When HfNiGeSi (space group Pm) is calculated with PBE, the electronic DOS in a window of about ±0.2 eV centered on the Fermi energy is 0.521 states/eV per atom.

When C15 Ni2Sc is calculated with WC, the electronic DOS in a window of about ±0.2 eV centered on the Fermi energy is 0.715 states/eV per atom.

We ran LDA on NbBiBa2O6 (space group P4/mmm) and found that its electronic DOS in a window of about ±0.2 eV centered on the Fermi energy is 0.121 states/eV per atom.

We ran PBE on In4PBi3 (space group Amm2) (uniaxial [010] strain of +1%) and found that its electronic DOS in a window of about ±0.2 eV centered on the Fermi energy is 0.446 states/eV per atom.